Q: What does transition-state theory with Eckart tunneling on ωB97M-V//ωB97X-D3(BJ) give for the gas-phase protolysis NbH3Cp2 + HI → NbH3CpI + CpH (remark: this method missed its lab check on rates; one step's saddle wasn't found in DFT)?
A: The log10 of the rate constant in cm³ molecule⁻¹ s⁻¹ (100 °C, high-pressure limit) is -33.5, the log10 of the rate constant in cm³ molecule⁻¹ s⁻¹ (200 °C, high-pressure limit) is -29.2, the log10 of the rate constant in cm³ molecule⁻¹ s⁻¹ (300 °C, high-pressure limit) is -26.3 and the log10 of the rate constant in cm³ molecule⁻¹ s⁻¹ (400 °C, high-pressure limit) is -24.3.

Task: estimate the transition-state theory with Eckart tunneling on PW6B95-D3(BJ)//ωB97X-D3(BJ) result for the protonolysis reaction SnCl$_{4}$ + HN(CH$_{3}$)$_{2}$ → Sn(N(CH$_{3}$)$_{2}$)Cl$_{3}$ + HCl in the gas phase (remark: the same calculation in ωB97M-V missed its lab check on rates).
Answer: log10 of the rate constant in cm³ molecule⁻¹ s⁻¹ (100 °C, high-pressure limit) -20.5, log10 of the rate constant in cm³ molecule⁻¹ s⁻¹ (200 °C, high-pressure limit) -19.2, log10 of the rate constant in cm³ molecule⁻¹ s⁻¹ (300 °C, high-pressure limit) -18.4 and log10 of the rate constant in cm³ molecule⁻¹ s⁻¹ (400 °C, high-pressure limit) -17.8

Q: What does transition-state theory with Eckart tunneling on PBE0-D3(BJ)//ωB97X-D3(BJ) give for the abstraction reaction SiCl(CH$_{3}$)$_{3}$ + CH$_{3}$ → SiCl(CH$_{2}$)(CH$_{3}$)$_{2}$ + CH$_{4}$ in the gas phase?
A: The log10 of the rate constant in cm³ molecule⁻¹ s⁻¹ (100 °C, high-pressure limit) is -17.0, the log10 of the rate constant in cm³ molecule⁻¹ s⁻¹ (200 °C, high-pressure limit) is -16.2, the log10 of the rate constant in cm³ molecule⁻¹ s⁻¹ (300 °C, high-pressure limit) is -15.7 and the log10 of the rate constant in cm³ molecule⁻¹ s⁻¹ (400 °C, high-pressure limit) is -15.2.

Q: What does transition-state theory with Eckart tunneling on PW6B95-D3(BJ)//ωB97X-D3(BJ) give for the abstraction reaction YCl$_{3}$ + CH$_{3}$ → YCl$_{2}$ + CH$_{3}$Cl in the gas phase (remark: not checked against measurements)?
A: The log10 of the rate constant in cm³ molecule⁻¹ s⁻¹ (100 °C, high-pressure limit) is -30.6, the log10 of the rate constant in cm³ molecule⁻¹ s⁻¹ (200 °C, high-pressure limit) is -26.1, the log10 of the rate constant in cm³ molecule⁻¹ s⁻¹ (300 °C, high-pressure limit) is -23.4 and the log10 of the rate constant in cm³ molecule⁻¹ s⁻¹ (400 °C, high-pressure limit) is -21.7.

Q: What does transition-state theory with Eckart tunneling on PW6B95-D3(BJ)//ωB97X-D3(BJ) give for the gas-phase ligand exchange NbH3Cp2 + AlCl3 → NbH2Cp2Cl + AlHCl2 (remark: not checked against measurements; overstated, as the saddle lies below the reactants; the pair may be trapped as a complex)?
A: The log10 of the rate constant in cm³ molecule⁻¹ s⁻¹ (100 °C, high-pressure limit) is -17.7, the log10 of the rate constant in cm³ molecule⁻¹ s⁻¹ (200 °C, high-pressure limit) is -15.8, the log10 of the rate constant in cm³ molecule⁻¹ s⁻¹ (300 °C, high-pressure limit) is -14.7 and the log10 of the rate constant in cm³ molecule⁻¹ s⁻¹ (400 °C, high-pressure limit) is -14.3.

Task: estimate the transition-state theory with Eckart tunneling on r²SCAN-D4//ωB97X-D3(BJ) result for the gas-phase protolysis Ti(CH3)2Cp2 + HCl → Ti(CH3)Cp2Cl + CH4 (remark: the same calculation in ωB97M-V missed its lab check on rates).
Answer: log10 of the rate constant in cm³ molecule⁻¹ s⁻¹ (100 °C, high-pressure limit) -13.6, log10 of the rate constant in cm³ molecule⁻¹ s⁻¹ (200 °C, high-pressure limit) -13.7, log10 of the rate constant in cm³ molecule⁻¹ s⁻¹ (300 °C, high-pressure limit) -13.7 and log10 of the rate constant in cm³ molecule⁻¹ s⁻¹ (400 °C, high-pressure limit) -13.7